1. monoclinic AlSc₅YN₇ (Cm), neutral scandium vacancy (V_{Sc}) (site 3 of 5), 42-atom supercell, referenced to the pure elements: GGA-PBEsol energy of formation 9.50 eV
2. trigonal Sn₄TaS₇Se₃ (P3m1), neutral selenium vacancy (V_{Se}) (site 2 of 3), 45-atom supercell, referenced to the pure elements: PET-OMAD-S (machine-learned potential) (remark: doubtful: it includes the strain energy of another functional's geometry) energy of formation 1.17 eV
3. tetragonal Al₃Ga₃Nb₂ (P4̄m2), neutral gallium antisite on the niobium site (Ga_{Nb}), 32-atom supercell, referenced to the pure elements: r²SCAN energy of formation 3.57 eV
4. monoclinic Ga₇P₃AsSb₃ (Cm), neutral oxygen in an interstitial position (Oᵢ), 42-atom supercell, referenced to the pure elements: r2SCAN+D3(BJ) energy of formation -2.11 eV
5. LaOH (F-43m), neutral O vacancy, 24-atom cell, from the pure elements: HSE (remark: doubtful: it includes the strain energy of another functional's geometry) energy of formation 6.58 eV
6. tetragonal Ir₂Mo₅Nb (P4̄m2), neutral niobium vacancy (V_{Nb}), 32-atom supercell, referenced to the pure elements: HSE (remark: doubtful: it includes the strain energy of another functional's geometry) energy of formation 3.31 eV
7. trigonal Al₃CuMg₃Ge₂ (P31m), neutral aluminum vacancy (V_{Al}), 27-atom supercell, referenced to the pure elements: PET-MAD-S 1.6 (machine-learned potential) energy of formation 0.81 eV
8. rhombohedral La₈Ge₃AsTe₄ (R3̄m), neutral tellurium vacancy (V_{Te}) (site 2 of 2), 32-atom supercell, referenced to the pure elements: DFT-LDA (remark: doubtful: it includes the strain energy of another functional's geometry) energy of formation 4.31 eV